Compound, Space group, Theory, Result, observed
CdIn2GeN4, I-42m, r2SCAN, Wulff shape elongation 1; particle flatness (Wulff model) 1.13; Wulff area fraction of the main facet family 35 %; average surface energy of the equilibrium crystal shape 1.61 J m-2; 5 nm particle formation energy 0.096 eV/atom; Wulff shape sphericity Ψ 0.93, -
bcc Fe, Im-3m, r2SCAN, Wulff shape elongation 1; particle flatness (Wulff model) 1; average surface energy of the equilibrium crystal shape 2.53 J m-2; 5 nm particle formation energy 0.227 eV/atom; Wulff shape sphericity Ψ 0.98, "mean surface energy = 2.08 J/m² (δ, polycrystal)"